Computed values

At the HSE06-D3(BJ)//r²SCAN+rVV10 level, the reaction O-H* + Si2H6 → O-SiH2(SiH3)* + H2 (first ligand exchange) on low-cristobalite SiO2(101) carrying 4.9 single (Q³) SiOH groups per 100 Å² (periodic cell with a 1.63 nm² cross section) (remark: not checked against measurements) shows an E_ads before reaction (negative = bound) of -0.43 eV, a ΔE_rxn (separated reactants → separated products) of -0.93 eV, an energy change on going from infinitely separated reactants to surface-bound products, before any desorb of -1.01 eV and a desorption energy of the gaseous byproduct of 0.08 eV. According to r²SCAN+rVV10, the reaction SiH4(g) → SiH3* + H* (dissociative adsorption) at the two atoms of one dimer (bare Ge and bare Ge) on clean germanium (001) surface with a 2×1 reconstruction (2.56 nm² slab cell) (remark: not checked against measurements) has a reactant adsorption energy (negative if bound) of -0.37 eV and a reaction energy from separated reactants to product of -1.54 eV. According to r²SCAN+rVV10, the ligand transfer F* + Al(CH3)3 → CH3* + AlF(CH3)2, which hands CH3 to a top Zn atom (originally bonded to 4 F and 1 O; already with 1 CH3 in place of as many F; already 4.5 Å from its original site) on fluorinated wz-ZnO(10-10), 11.9 F nm⁻² (lateral cell area of 1.34 nm²) (remark: not checked against measurements; the surface is metastable, as it has a lower form) has a reactant adsorption energy before reaction (negative means binding) of -1.89 eV, a ΔE_rxn (separated reactants → separated products) of -0.38 eV, an E(adsorbed products) − E(separated reactants) of -1.07 eV and a desorption energy of the product molecule of 0.69 eV. According to rev-vdW-DF2//r²SCAN+rVV10, the reaction PH3(g) + H* → PH2* + H2(g) (exchange with a surface group; the two bonds swap partners) at a surface Si atom on hydrogen-covered silicon (001)-2×1 surface with a single subsurface phosphorus atom immediately under the reacting site (2.36 nm² slab cell) (remark: not checked against measurements) has a reactant adsorption energy (negative if bound) of -0.22 eV, a ΔE_rxn from the separated reactants to the separated products of -0.32 eV, a reaction energy excluding product desorption (separated reactants to adsorbed products) of -0.36 eV and a desorption energy E_des (gaseous product) of 0.04 eV. According to rev-vdW-DF2//r²SCAN+rVV10, the etch step (*Ge)2SiCl2 + Cl(g) → (*Ge)SiCl3 + *Ge• (Cl• breaking the Si-Ge back bond, from the Si side; once the site has reacted with 1 Cl2; Ge in place of two of the site's Si neighbours) on Si(100)-(2×1) passivated with one Cl per dimer atom (two per dimer) (lateral cell area of 1.18 nm²) (remark: not checked against measurements; includes the strain of a crowded layer; without the halogen atom's spin-orbit coupling) has a reactant adsorption energy before reaction (negative means binding) of -0.51 eV. At the r²SCAN+rVV10 level, the etch step *In + *OH + HBr(g) → *In-Br + H2O(g) (HBr turning OH into H2O, with its Br going to In) on amorphous InGaZnO4 with 6.9 OH per nm² (1.16 nm² cell) (remark: not checked against measurements; one patch of a glass that a learned potential made; the surface is metastable, as it has a lower form) shows a reactant adsorption energy before reaction (negative means binding) of -0.47 eV, a ΔE_rxn (separated reactants → separated products) of -1.26 eV, an E(adsorbed products) − E(separated reactants) of -1.70 eV and a desorption energy of the product molecule of 0.44 eV. According to HSE06-D3(BJ)//r²SCAN+rVV10, the reaction SiH4(g) → SiH3* + H* (dissociative adsorption; SiH3 goes to the Al adatom and H to the N rest atom) at an adatom and the nearest rest atom (bare Al and bare N) on clean AlN(000-1)-(2×2) with Al adatoms (1.00 nm² slab cell) (remark: not checked against measurements) has a reactant adsorption energy (negative if bound) of -0.80 eV, a reaction energy from separated reactants to product of -2.88 eV and a best-site reaction energy, separated reactants to product (best of the sites found) of -3.36 eV. At the RPBE//r²SCAN+rVV10 level, the etch step (*Ge)(*GeCl)(*Si)SiCl + Cl2(g) → (*Ge)(*GeCl)SiCl2 + *SiCl (Cl2 breaking the Si-Si back bond) on Si0.5Ge0.5(100)-(2×1) with its dimer atoms each bearing one Cl (lateral cell area of 1.22 nm²) (remark: not checked against measurements; one random arrangement of the alloy) shows a reactant adsorption energy before reaction (negative means binding) of 0.12 eV and a reaction energy relative to the separated reactants of -0.43 eV. At the RPBE//r²SCAN+rVV10 level, the reaction SiCl2(g) + H* → SiHCl2* (insertion in a surface bond) at a surface C atom at a step's edge on H-passivated 4H-SiC(0001) surface with bilayer steps (2.62 nm² slab cell) (remark: not checked against measurements) shows a reactant adsorption energy (negative if bound) of 0.21 eV and a reaction energy from separated reactants to product of -0.17 eV. At the HSE06-D3(BJ)//r²SCAN+rVV10 level, the ligand transfer F* + Si(CH3)4 → CH3* + SiF(CH3)3, which hands CH3 to a top Hf atom (originally bonded to 6 F) on HfF4(100) (1.52 nm² cell) (remark: not checked against measurements) shows a reactant adsorption energy before reaction (negative means binding) of -0.57 eV, a ΔE_rxn (separated reactants → separated products) of 0.63 eV, an E(adsorbed products) − E(separated reactants) of -0.31 eV and a desorption energy of the product molecule of 0.94 eV. At the HSE06-D3(BJ)//r²SCAN+rVV10 level, the ligand transfer F* + AlCl(CH3)2 → Cl* + AlF(CH3)2, which hands Cl to a top Al atom (originally bonded to 2 O and 2 F) on fluorinated α-Al2O3(0001), with 10.2 F per nm² (1.37 nm² cell) (remark: not checked against measurements; the starting site has a lower form) shows a reactant adsorption energy before reaction (negative means binding) of -1.78 eV, a ΔE_rxn (separated reactants → separated products) of -0.06 eV, an E(adsorbed products) − E(separated reactants) of -2.00 eV and a desorption energy of the product molecule of 1.94 eV. At the r²SCAN+rVV10 level, the reaction GeH4(g) → GeH3* + H* (dissociative adsorption; GeH3 goes to the Sn atom and H to the Ge atom) at the two atoms of one dimer (bare Ge and bare Sn) on clean Ge(001)-2×1 (2.56 nm² cell) (remark: not checked against measurements) shows a reactant adsorption energy (negative if bound) of -0.42 eV and a best-site reaction energy, separated reactants to product (best of the sites found) of -1.40 eV. At the RPBE//r²SCAN+rVV10 level, the reaction PH3(g) → PH2* + H* (dissociative adsorption) at the two atoms of one dimer (bare Ge and bare Ge) on clean Ge0.875Sn0.125(001)-2×1, strained to the lattice of Ge (−1.9%) (2.56 nm² cell) (remark: not checked against measurements; one random arrangement of the alloy) shows a reactant adsorption energy (negative if bound) of -0.39 eV and a reaction energy from separated reactants to product of -0.81 eV. At the r²SCAN+rVV10 level, the ligand transfer F* + BCl3 → Cl* + BFCl2, which hands Cl to a top Hf atom (originally bonded to 5 F and 3 O; already with 2 Cl in place of as many F; already 2.8 Å from its original site) on fluorinated monoclinic HfO2(-111), with 18.3 F per nm² (1.31 nm² cell) (remark: not checked against measurements; the starting surface has a lower form; the surface is metastable, as it has a lower form) shows a reactant adsorption energy before reaction (negative means binding) of -0.80 eV and a reaction energy with the surface in its lowest-energy configuration found, separated reactants to separated products of -0.42 eV. At the ωB97M-V//r²SCAN+rVV10 level, the reaction H2(g) + Cl* → H* + HCl(g) (exchange with a surface group; the molecule's H atom bonds to the surface group's Cl atom, and the rest of the molecule stays on the surface) at a surface Ga atom at the trench's edge on otherwise clean GaAs(001)-β2(2×4) (a neighbouring As bears H, 2.55 nm² cell) (remark: not checked against measurements) shows a reactant adsorption energy (negative if bound) of -0.15 eV, a ΔE_rxn from the separated reactants to the separated products of 1.07 eV, a reaction energy excluding product desorption (separated reactants to adsorbed products) of 0.61 eV and a desorption energy E_des (gaseous product) of 0.45 eV. At the rev-vdW-DF2//r²SCAN+rVV10 level, the etch step (*NH)(*O)SiF2 + HF(g) → (*O)SiF3···*NH2 (HF adding across the Si-N back bond; once the site has reacted with 1 HF) on amorphous Si2N2O terminated with 1.7 NH2, 3.4 OH and 3.4 NH groups per nm² (initial-state bond distances at the Si site: 1.58 and 1.60 Å to F, 1.62 Å to O, 1.68 Å to N, surface cell of 1.18 nm²) (remark: not checked against measurements; one patch of a glass that a learned potential made; one site of one small amorphous model; the surface is metastable, as it has a lower form) shows an E_ads of the reactant (negative if bound) of -0.78 eV and an energy change on forming the product from the separated reactants at the most favourable site identified of -0.48 eV. According to r²SCAN+rVV10, the reaction TiCl4 → TiCl3* + Cl* (dissociative adsorption) on pristine Ru(0001) surface (1.01 nm² slab cell) (remark: not checked against measurements) has a reactant adsorption energy (negative if bound) of -3.53 eV. At the RPBE//r²SCAN+rVV10 level, the etch step Br2(g) → Br (on 1 O) + Br (on 1 Ti) (Br2 breaking its Br-Br bond) on pristine anatase TiO2(101) (periodic slab with a lateral area of 1.16 nm²) (remark: not checked against measurements) shows an E_ads of the reactant (negative if bound) of 0.14 eV and a product energy relative to the separated reactants of 1.13 eV. According to RPBE//r²SCAN+rVV10, the reaction Al(CH3)3(g) + NH2* → NH(Al(CH3)2)* + CH4(g) (exchange with a surface group; the two bonds swap partners) at a surface Ga atom on otherwise adsorbate-free GaN(10-10) surface (H* on an N next to the site, 1.32 nm² cell) (remark: not checked against measurements) has a reactant adsorption energy (negative if bound) of -1.18 eV, a ΔE_rxn from the separated reactants to the separated products of -0.87 eV, a reaction energy excluding product desorption (separated reactants to adsorbed products) of -0.82 eV and a desorption energy E_des (gaseous product) of -0.05 eV. According to r²SCAN+rVV10, the reaction O-H* + SiMe3(NMe2) → O-SiMe3* + HNMe2 (first ligand exchange) on hydroxylated bixbyite In2O3(111), with 3.4 bridging OH per nm² (1.78 nm² cell) (remark: not checked against measurements) has a reactant adsorption energy (negative if bound) of -0.96 eV, a ΔE_rxn from the separated reactants to the separated products of -0.24 eV, a best-site reaction energy including product desorption, from separated reactants to separated products (best of the sites found) of -1.06 eV, a reaction energy excluding product desorption (separated reactants to adsorbed products) of -0.77 eV and a desorption energy E_des (gaseous product) of 0.53 eV. At the RPBE//r²SCAN+rVV10 level, the etch step (*N)2(*NH)Si(OH) + HCOOH(g) → (*N)(*NH)Si(OCHO)(OH) + *NH (HCOOH breaking the Si-N back bond (to *N)) on β-Si3N4(0001) with 6.0 × 10¹⁴ NH2/cm² and 6.0 × 10¹⁴ NH/cm² (periodic slab with a lateral area of 1.50 nm²) (remark: not checked against measurements) shows an E_ads of the reactant (negative if bound) of -0.13 eV, a product energy relative to the separated reactants of 2.13 eV and an energy change on forming the product from the separated reactants at the most favourable site identified of 0.92 eV. At the ωB97M-V//r²SCAN+rVV10 level, the ligand transfer F* + Si(CH3)4 → CH3* + SiF(CH3)3, which hands CH3 to a top Zr atom (originally bonded to 6 F) on β-ZrF4(-111) surface (lateral cell area of 1.80 nm²) (remark: not checked against measurements) shows a reactant adsorption energy before reaction (negative means binding) of -0.50 eV, a ΔE_rxn (separated reactants → separated products) of 0.80 eV, an E(adsorbed products) − E(separated reactants) of -0.07 eV and a desorption energy of the product molecule of 0.87 eV.